Q: What does DFT-HSE06 give for a Si atom occupying a Te lattice site in ordered Mg$_{0.75}$Cd$_{0.25}$Te [P$\bar{4}$3m] (ordered phase of the alloy)?
A: The nearest-neighbor Si-Cd distance (charge state -2) is 2.49 Å and the displacement of Si from the lattice site in charge state -2 is 0.18 Å.